First-principles data

Task: estimate the revTPSS result for Ag2BaSiS3Se (P1, No. 1).
Answer: calculated band-gap energy 0.9 eV

Task: estimate the LDA result for TaWV2S8 (Pmm2).
Answer: calculated band-gap energy 0.0 eV

Q: What does r2SCAN give for AlInYLa (F-43m, No. 216)?
A: The formation energy is -0.5 eV atom⁻¹.

Task: estimate the PBEsol result for D03 NdMg3.
Answer: unit-cell edge length a 7.374 Å, mass per unit volume 3.598 g/cc and mean nearest-neighbour distance 3.193 Å
Measurements on it find a = 7.397 Å (BiF3 type).

Q: What does MACE-MPA-0 (machine-learned potential) give for GaBi3O (Pm-3m, No. 221) (remark: doubtful: the cell is unstable against strain in DFT)?
A: The aggregate compressional wave velocity VP is 3.057 km/s, the transverse sound velocity vt of the polycrystalline aggregate is 1.048 km/s and the Debye temperature from elastic constants is 120.2 K.

Q: What does HISS give for Al3Cu (C2/c, No. 15)?
A: The DOS within ~0.2 eV of EF is 0.285 states/eV per atom.

Q: What does LDA give for SnGa2Sr3Si (Imm2, No. 44)?
A: The DOS within ~0.2 eV of EF is 0.316 states/eV per atom.

Task: estimate the PBEsol result for CdKClBr2 (P21/m, No. 11).
Answer: me* 0.36 m_e

Task: estimate the TM result for Al3Au4 (I4/mmm, No. 139).
Answer: DOS within ~0.2 eV of EF 0.144 states/eV per atom

Q: What does r2SCAN give for L12 AgPt3 (Pm-3m, No. 221) (+1% uniaxial strain along [110])?
A: The calculated band-gap energy is 0.0 eV.

Q: What does vdW-DF-cx give for CaSrO2 (P4/mmm, No. 123) (on the lattice of CaCdO2)?
A: The lowest optical phonon frequency at Γ (imaginary shown as negative) is 133.5 1/cm.

Q: What does r2SCAN give for In2SnS (I-42d) (-0.75% biaxial strain in the (001) plane)?
A: The V/N is 31 Å3/atom.

Q: What does LDA give for Ta2LiNaS4 (P-3m1, No. 164)?
A: The formation energy is -1.4 eV atom⁻¹.

Task: estimate the GFN1-xTB (tight binding) result for 2H-WS2 (P63/mmc) (+2.25% shear strain between [0001] and [1-100]) (remark: doubtful: it relaxed to a cell whose proportions differ from the given one's by over 8%).
Answer: total energy per atom referenced to zero strain 0.329 meV atom⁻¹ and σ_shear 0.264 GPa

Q: What does PBEsol give for MoN2 (P63/mmc) (-2.4% uniaxial strain along [11-20])?
A: The total energy per atom referenced to zero strain is 8.481 meV atom⁻¹ and the axial stress under uniaxial loading (tensile positive) is -12.19 GPa.

Task: estimate the HSE06 result for Al2GaInP2Sb2 (P2, No. 3) (-1.2% biaxial strain in the (001) plane) (remark: without LO-TO splitting).
Answer: top zone-centre optical mode 390 1/cm

Task: estimate the PBEsol result for K3AgO2 (Ibam).
Answer: lowest optical phonon frequency at Γ (imaginary shown as negative) 55.08 1/cm

Q: What does PBEsol give for Rh2OsTa (C2/m, No. 12)?
A: The calculated band-gap energy is 0.0 eV.

Task: estimate the PBEsol result for Ni4N (Pm-3m) (-2.4% biaxial strain in the (001) plane, other dimensions held).
Answer: calculated band-gap energy 0.0 eV

Task: estimate the MACE-MPA-0 (machine-learned potential) result for CrY2N (C2/m, No. 12).
Answer: maximum zone-centre vibrational frequency of the computational cell 394.9 1/cm

Task: estimate the r2SCAN result for AgNaSe (F-43m, No. 216).
Answer: mh* (harmonic average over directions) 0.226 m_e

Task: estimate the PBEsol result for TiLa2SrO6 (R-3, No. 148).
Answer: single-crystal elastic constant C13 41.15 GPa, single-crystal elastic constant C33 169.5 GPa, single-crystal elastic constant C44 35.24 GPa, isotropic Poisson ratio (VRH) 0.301, aggregate compressional wave velocity VP 5.358 km/s and transverse sound velocity vt of the polycrystalline aggregate 2.858 km/s

Q: What does PBEsol give for MgCaSrAsSb (Cmc21, No. 36) (remark: doubtful: two programs disagree under PBEsol)?
A: The mh* (harmonic average over directions) is 1.306 m_e.

Task: estimate the PBEsol result for Sr3As2 (P-3m1) (remark: without LO-TO splitting).
Answer: top zone-centre optical mode 159 1/cm